crystal & case & functional & remark & bond length averaged over the stretching bonds [Å] \\
\hline
Q³ α-cristobalite SiO$_2$(101) surface (4.9 SiOH nm⁻²) & band of the antisymmetric C-H stretch of CH3 bonded to C (4 modes per cell) at the reacting site after the step O-H* + Ru(EtCp)(dmpd) → O-Ru(dmpd)* + EtCpH (dmpd = 2,4-dimethylpentadienyl), lateral cell size 1.6 nm² & DFT-PBEsol & the product may have lower forms & 1.103 \\